Calculated properties

Calculations on Y2RuIrAl (space group Imm2) with DFT-r2SCAN yield an electrons per atom (filled shells, Y 4d) of 2.0, a band centre from the Fermi level (filled shells, Y 4d) of -2.44 eV, an electrons per atom (filled shells, Ru 4d) of 7.6, a band centre from the Fermi level (filled shells, Ru 4d) of -1.91 eV, an electrons per atom (filled shells, Ir 5d) of 8.1 and a band centre from the Fermi level (filled shells, Ir 5d) of -2.70 eV.

Calculations on Mn4Ni15Ga (space group P4/mmm) with DFT-r2SCAN yield an electrons per atom (filled shells, Mn 3d) of 5.7, a band centre from the Fermi level (filled shells, Mn 3d) of -2.52 eV, an electrons per atom (filled shells, Ni 3d) of 8.8, a band centre from the Fermi level (filled shells, Ni 3d) of -2.08 eV, an electrons per atom (filled shells, Ga 4s) of 1.3 and a band centre from the Fermi level (filled shells, Ga 4s) of -7.55 eV.

Calculations on YZrRuIr (space group F-43m) with DFT-r2SCAN yield an electrons per atom (filled shells, Y 4d) of 2.2, a band centre from the Fermi level (filled shells, Y 4d) of -3.07 eV, an electrons per atom (filled shells, Zr 4d) of 2.8, a band centre from the Fermi level (filled shells, Zr 4d) of -2.96 eV, an electrons per atom (filled shells, Ru 4d) of 7.4 and a band centre from the Fermi level (filled shells, Ru 4d) of -2.39 eV.

With r2SCAN+rVV10, we obtain for K2Zr7Cl18 (space group P-1) an electrons per atom (filled shells, K 3p) of 6.0, a band centre from the valence band top (filled shells, K 3p) of -14.69 eV, an electrons per atom (filled shells, Zr 4d) of 2.8, an electrons per atom (filled shells, Cl 3p) of 5.4 and a band centre from the valence band top (filled shells, Cl 3p) of -4.67 eV.

Calculations on Ru3AlGe2 (space group Cmmm) with DFT-r2SCAN yield an electrons per atom (filled shells, Ge 4p) of 2.5 and a band centre from the Fermi level (filled shells, Ge 4p) of -4.68 eV.

Calculations on Zr4GaC2Sb (space group P-6m2) with DFT-r2SCAN yield an electrons per atom (filled shells, Zr 4d) of 2.9, an electrons per atom (filled shells, Ga 4s) of 1.3, a band centre from the Fermi level (filled shells, Ga 4s) of -5.75 eV, an electrons per atom (filled shells, Ga 4p) of 2.2, a band centre from the Fermi level (filled shells, Ga 4p) of -1.81 eV and an electrons per atom (filled shells, C 2p) of 3.3.

With DFT-r2SCAN, we obtain for ordered Ga0.375Al0.625 (space group Cmmm) an electrons per atom (filled shells, Ga 4s) of 1.2, a band centre from the Fermi level (filled shells, Ga 4s) of -5.75 eV, an electrons per atom (filled shells, Ga 4p) of 2.1, a band centre from the Fermi level (filled shells, Ga 4p) of -4.48 eV, an electrons per atom (filled shells, Al 3p) of 1.9 and a band centre from the Fermi level (filled shells, Al 3p) of -4.79 eV.

Calculations on TiRhPdZn (space group I-4m2) with DFT-r2SCAN yield an electrons per atom (filled shells, Ti 3d) of 2.8, a band centre from the Fermi level (filled shells, Ti 3d) of -2.52 eV, an electrons per atom (filled shells, Rh 4d) of 8.5, a band centre from the Fermi level (filled shells, Rh 4d) of -2.84 eV, an electrons per atom (filled shells, Pd 4d) of 9.3 and a band centre from the Fermi level (filled shells, Pd 4d) of -3.97 eV.